First-principles data

PET-OMat-S (machine-learned potential) predicts that rhombohedral Y3Sc3B2N8 (space group No. 160) has an atomic volume of 11 Å3/atom. DFT-HSE06 predicts that triclinic V3Se4 (space group No. 2) (+2.25% [100] uniaxial strain) (remark: doubtful) has a net magnetic moment μ of 0.0 μB/atom. DFT-r2SCAN predicts that Cs3RbIr2Cl2Br10 (space group Pmm2) (at 8 GPa) has a net magnetic moment μ of 0.1 μB/atom. LAK gives pyrochlore Ca2Ta2O7 (-0.8% [111] uniaxial strain) a computed energy band gap of 2.9 eV. PET-MAD-S 1.6 (machine-learned potential) predicts that tetragonal Y4HfN5 (space group No. 87) has a modulus of rigidity (Hill average) of 133.1 GPa, a modulus of elasticity (Hill average) of 314.9 GPa, a c11 of 347.0 GPa, a c12 of 76.94 GPa, a c13 of 73.55 GPa and a c33 of 349.1 GPa. vdW-DF2 gives B2 CsBr (-1.6% equibiaxial strain in (110)) an electron effective mass m* of 0.31 mₑ. DFT-PBEsol gives rhombohedral Pb3CdS2Se2 (space group No. 160) (-1.5% equibiaxial strain in (11-20)) an atomic volume of 25 Å3/atom. DFT-PBEsol predicts that hcp Au (space group No. 194) has a min. optical phonon freq. at Γ (imag. as negative) of 39.63 cm-1.